Computed values

crystal; symmetry; method; In4AlSb5–In4AlAs5 mixing energy (I-4 endmembers as reference) [meV per atom]
In4AlSb4As; P1; PBE; 6.229